- bare Mo(110) slab, bis(acetylacetonato)dioxomolybdenum adsorbed, 1.54 nm² cell, gas at 10 Pa: transition-state theory on r2SCAN+rVV10 (remark: the adsorbed molecule has a nearly broken bond) log10 of the equilibrium fractional coverage by the intact molecule, ignoring reactions (250 °C) 0.0
- TiN (100), bare, H2 adsorbed on a full inhibitor layer of aniline (bound by aniline → C6H6N* + ½ H2; 4.5 per nm²), 1.78 nm² cell, gas at 10 Pa: transition-state theory on r2SCAN+rVV10 (remark: this method missed its lab check on layers' densities and losses) log10 of the equilibrium fractional coverage by the intact molecule, ignoring reactions (250 °C) -8.0
- SiOCH, modeled as methylated amorphous SiO₂ with 2.8 Si-CH₃ and 1.4 OH per nm², tricarbonyl(trimethylenemethane)ruthenium adsorbed on a full inhibitor layer of HCOOH (bound by HCOOH + OH* → CHO2* + H2O; 1.4 per nm²), less one molecule per cell,, 1.45 nm² cell, gas at 10 Pa: transition-state theory on HSE06-D3(BJ)//r2SCAN+rVV10 (remark: not checked against measurements; one patch of a glass that a learned potential made; the slab may have a lower form; with estimated vibrations) log10 of the equilibrium fractional coverage by the intact molecule, ignoring reactions (250 °C) -8.8
- a-HfO₂ (6.7 OH/nm²), MoCl5 adsorbed on a full inhibitor layer of ethanol (bound by EtOH + OH* → C2H5O* + H2O; 5.9 per nm²), 1.19 nm² cell, gas at 10 Pa: transition-state theory on optB88-vdW//r2SCAN+rVV10 (remark: not checked against measurements; one patch of a glass that a learned potential made; with estimated vibrations) log10 of the equilibrium fractional coverage by the intact molecule, ignoring reactions (400 °C) -6.7
- bare Ru(0001) slab, TiCl4 adsorbed on a full inhibitor layer of aniline (bound by aniline → C6H6N* + ½ H2; 1.9 per nm²), 1.57 nm² cell, gas at 10 Pa: transition-state theory on rev-vdW-DF2//r2SCAN+rVV10 (remark: not checked against measurements; with estimated vibrations) log10 of the equilibrium fractional coverage by the intact molecule, ignoring reactions (250 °C) 0.0
- a-Al₂O₃ (7.2 OH/nm²), benzaldehyde adsorbed, 1.11 nm² cell, gas at 10 Pa: transition-state theory on HSE06-D3(BJ)//r2SCAN+rVV10 (remark: not checked against measurements; one patch of a glass that a learned potential made; the slab has a lower form) log10 of the equilibrium fractional coverage by the intact molecule, ignoring reactions (250 °C) -3.1
- NH₂/NH-terminated amorphous Si₃N₄ (4.3 NH₂/nm², 4.3 NH/nm²), iodoethane adsorbed, 1.16 nm² cell, gas at 10 Pa: transition-state theory on rev-vdW-DF2//r2SCAN+rVV10 (remark: not checked against measurements; one patch of a glass that a learned potential made; the slab has a lower form) log10 of the equilibrium fractional coverage by the intact molecule, ignoring reactions (250 °C) -8.1
- hydroxylated m-ZrO₂(1̄11), bridging OH coverage 4.5 nm⁻², tricarbonyl(trimethylenemethane)ruthenium adsorbed on a full inhibitor layer of acetic acid (bound by AcOH + OH* → C2H3O2* + H2O; 4.5 per nm²), less one molecule per cell,, 1.33 nm² cell, gas at 10 Pa: transition-state theory on r2SCAN+rVV10 (remark: not checked against measurements; with estimated vibrations) log10 of the equilibrium fractional coverage by the intact molecule, ignoring reactions (250 °C) -5.7